Simulation summary

According to r2SCANh, Y7ScTa24N48 (Cm) has a computed band-gap energy of 1.36 eV. According to r2SCAN+rVV10, a (121)-oriented orthorhombic gadolinium scandate surface has a VBM depth below vacuum of 6.35 eV. At the DFT-r2SCAN level, Sr2Bi2Te5 (P-3m1) shows a DOS effective mass of electrons m_de of 0.26 mₑ, a hole density-of-states effective mass of 0.65 mₑ, an averaged hole mass from the r2SCAN meta-GGA of 0.57 mₑ, a minimum energy separation to the next conduction band for states near the CBM of 0.25 eV, a m*_e along the lightest axis of 0.22 mₑ and a maximum directional electron effective mass of 0.62 mₑ. According to r2SCAN+rVV10, Znᵢ in Pb₃SnTe₄ (P4/mmm) has a voltage for inserting one zinc atom of -0.53 V, a volume occupied by a single inserted Zn atom of 31.6 Å^3 and a ΔM_tot of the cell on adding one Zn atom of 0.00 μB.